Simulation summary

- α-aluminum(III) oxide, germanium–oxygen complex (Ge_{Al}–O_{i}), charge state 0, total spin 1/2, approximate point group C1: PBEsol on HSE06 geometries (remark: this charge is never the stable one) combined contribution of all aluminum atoms to the net spin magnetisation 0.00 electrons, combined contribution of all germanium atoms to the net spin magnetisation 0.00 electrons, combined contribution of all oxygen atoms to the net spin magnetisation 1.00 electrons